Simulation summary

Q: What does r2SCAN give for an In atom (bonded to 6 O; to 5 O without the defect; 3.78 Å from the defect) at interstitial H (charge -1; as H on metal; nearest metals Zn at 1.6 Å, Ga at 1.8 Å, Ga at 2.6 Å, Ga at 3.2 Å and In at 3.2 Å) in amorphous In-Ga-Zn oxide (In:Ga:Zn = 1:2:1) (remark: not checked against measurements; a learned potential made the glass; usually not the lowest form at this charge; includes a lasting rearrangement of the glass; without the cell's charged background, about 0.2 eV higher per unit of positive charge; with the core hole its sign may differ)?
A: The initial-state In 1s core-level binding energy shift relative to the In average in the defect-free film is -0.40 eV and the initial-state contribution to the In 1s binding energy shift, referenced to the same atom with no defect present is -0.20 eV.

Q: What does DD-r²SCAN give for a substitutional tantalum impurity at the germanium site in rutile germanium oxide (space group P42/mnm) (global-minimum configuration found for each charge state) (remark: not checked against measurements)?
A: The relaxation volume for q = +1, EF at the VBM is 7.5 Å³, the relaxation volume ΔV_rel of the +1 charge state, Fermi energy at the conduction band edge is 15.9 Å³, the change in formation energy per unit tensile biaxial strain in the (001) plane for charge state +1 with the Fermi level at the valence band maximum is -137 meV/% and the linear coefficient of E_f(ε) for uniaxial stress in the [100] direction, ε > 0 in tension, charge state +1, εF at the VBM is -36 meV/%.

Q: What does RPBE//r²SCAN+rVV10 give for the reaction HF(g) → HF(surface, split or whole) on initially bare monoclinic WO3(001), after adsorbing 0.9 HF per nm² (1.08 nm² cell) (remark: not checked against measurements)?
A: The ΔEr averaged over coverage from 0 to this value is -0.14 eV.

Task: estimate the ωB97M-V/SMD//B3LYP-D4 result for the intermediate in the aqueous cleavage of the Si-O bond of Si(SiH3)3-OH (a cluster model of silicon) by OH⁻ (3 further explicit waters, etchant at 1 mol/L, associative path; at this point: adduct).
Answer: Si-O Wiberg bond order (bond to the leaving group) 0.68, net atomic charge of the silicon centre from intrinsic atomic orbitals 0.78 e and IAO atomic charge on the departing O atom -0.92 e

Task: estimate the HSE06 result for a substitutional lithium impurity at the aluminum site complexed with a substitutional titanium impurity at the aluminum site in aluminium nitride (charge 0, spin 1/2, about Cs symmetry, nucleus: Li with 4 N at 1.94 to 2.34 Å, part of the defect, 2.34 Å from the atom with the most spin).
Answer: ⁷Li A-tensor eigenvalue with the smallest absolute value -1.72 MHz, ⁷Li principal hyperfine coupling constant of intermediate magnitude -9.95 MHz and ⁷Li principal hyperfine coupling constant of largest magnitude -10.3 MHz

Q: What does LC-ωPBE-D3(BJ)/SMD//B3LYP-D4 give for the breaking of the Zr-O bond in a cluster model of ZrO2, Zr(OH)3-OZr(OH)3, on reaction with H2PO4⁻ in the aqueous phase (3 additional explicit water molecules, 1 M etchant, pathway in which the metal first binds the incoming group) (remark: this method missed its lab check; the change with temperature is unreliable; the metal has fewer neighbors than in many solids, so may react far more easily than its film; the metal may hold too few waters; ωB97M-V's barriers on metals are below measured ones; forms with a further bridge, which can be much lower, were left out)?
A: The log10 of the per-bond transition state theory rate in s⁻¹ at 80 °C in 1 M etchant is 6.4 and the log10 of the per-bond transition state theory rate in s⁻¹ at 160 °C in 1 M etchant is 7.7.

Task: estimate the HISS result for a substitutional silicon impurity at the hafnium site complexed with a substitutional tungsten impurity at the hafnium site in m-hafnium dioxide (net spin moment: 0 μB for charge +2, 1 μB for charge +1) (remark: such barriers missed their lab check, and real ones can be far lower).
Answer: ΔEb for electron capture, q = +2 (classical, from potential energy curves along the configuration coordinate) 1.05 eV and Marcus-theory energy barrier to electron capture, initial charge +2 1.06 eV

Q: What does r²SCAN+rVV10 give for monolayer GaSe-type AlSe on a polar monolayer of CuInP2Se6 (√3×√3 on 1×1 cells, rotated by 30°, the polar layer strained to fit, the polar layer's dipole towards GaSe-type AlSe, which lies on its side with the Cu) (remark: not checked against measurements)?
A: The E_VBM − E_vac,above at Γ in the folded supercell BZ is -5.700 eV, the fraction of the VBM state localized on layer 1 from the bottom is 100 %, the fraction of the VBM state localized on layer 2 from the bottom is 0.00 %, the E_CBM at the supercell Γ point with the upper vacuum level set to zero is -4.312 eV, the CBM weight on layer 1 from the bottom is 96 % and the CBM weight on layer 2 from the bottom is 4 %.

Q: What does PBEsol (partly with r²SCAN force constants) + T-matrix give for an aluminum interstitial in cubic boron monophosphide (in the q = +3 charge state) (remark: not checked against measurements; from a small supercell, whose images affect the defect strongly)?
A: The lowest phonon resonance frequency (sharp or broad resonance) in the scattering phase shifts is 9.5 THz.

Q: What does PBEsol give for the band of the Ga-N stretch of NH2 bonded to Ga (2 modes per cell) at the reacting site before the step N-H* + SiMe3(NMe2) → N-SiMe3* + HNMe2 on GaN(10-10) with 1 ML NH2 atop surface Ga and 1 ML H atop surface N (one per site) (A_cell = 1.0 nm²) (remark: not checked against measurements)?
A: The IR intensity per cell from the dynamic dipole normal to the surface is 28 km/mol.

Task: estimate the r²SCAN+rVV10 result for the reaction Mg-O-H* + GaMe3 → Mg-O-GaMe2* + CH4 (next cycle's ligand exchange; following O-H* + MgCp2 → O-Mg(C5H5)* + CpH and then O-Mg(C5H5)* + H2O → O-Mg(OH)* + CpH; the grafted Mg is bonded to two O and one OH of the surface) on α-cristobalite SiO2(101) at a hydroxyl coverage of 4.9 nm⁻² (one OH per silanol Si) (lateral cell size 1.63 nm²) (remark: the starting surface has a lower form).
Answer: ZPE contribution to Ea (from the adsorbed state) -0.11 eV, zero-point energy of the transition state relative to that of the isolated reactants -0.04 eV, vibrational zero-point contribution to the adsorption energy ΔE_ads in the pre-reaction complex 0.07 eV and zero-point vibrational energy (ZPVE) correction to the energy of reaction, from separated reactants to separated products 0.05 eV

Q: What does PBEsol give for TaIr (space group Pmma) (remark: not checked against measurements; the lattice has imaginary phonons at 295 K in one or more functionals)?
A: The ballistic conductance per unit area across the (111) plane is 0.977 ×10¹⁵ S/m² and the direction-averaged specific Sharvin conductance is 0.869 ×10¹⁵ S/m².

Task: estimate the r²SCAN ΔSCF on r²SCAN+rVV10 geometries result for an N atom (in a molecule with no bond to the surface; bonded to H and 2 Si; donating an H bond to O) of intact adsorbed SiMe3(NHSiMe3) on hydroxylated α-Al2O3(0001), with 15.3 bridging OH per nm² (coverage 0.73 per nm²) (remark: not checked against measurements).
Answer: N 1s CLS vs. N bonded to H and 2 Si in gas-phase SiMe3(NHSiMe3) -1.13 eV, initial-state part of the N 1s shift (relative to N bonded to H and 2 Si in gaseous SiMe3(NHSiMe3)) -0.23 eV and final-state (screening) part of the N 1s shift (relative to N bonded to H and 2 Si in gaseous SiMe3(NHSiMe3)) -0.90 eV

Task: estimate the r2SCAN result for a Zn atom (bonded to 4 O at 1.89 to 2.10 Å) (the higher in coupling of 2 such) in amorphous In-Ga-Zn oxide (In:Ga:Zn = 1:3:6) (defect-free, quenched sample 8) (remark: such values missed their lab check; a learned potential made the glass).
Answer: ⁶⁷Zn quadrupole coupling constant (C_Q) 31.8 MHz and electric-field-gradient (EFG) asymmetry η 0.72

Q: What does DD-RSH-CAM give for interstitial Ag in tetragonal BaTiO3 (space group P4mm) (remark: the perfect host is probably unstable at 0 K; a further charge may be stable; a lower state may be missing; this method missed its lab check)?
A: The highest stable charge q is 3 e and the lowest stable charge state is 0.00 e.

Task: estimate the PBEsol on HSE06 geometries result for a substitutional germanium impurity at the yttrium site complexed with an oxygen-site vacancy in cubic yttrium(III) oxide (space group Ia-3) (charge -2, spin 1/2, on the Y site with 6 O at a mean 2.28 Å, about C1 symmetry, nucleus: Y with 5 O at 2.23 to 2.29 Å, 3.24 Å from the atom with the most spin).
Answer: net spin within the atom's Voronoi cell 0.037 electrons